Within HSE06, a neutral Au vacancy (site 4 of 7) in Au14CuGe in Amm2 (32-atom cell) is found to have an electronic DOS in a window of about ±0.4 eV centered on the Fermi energy of 0.277 states/eV per atom.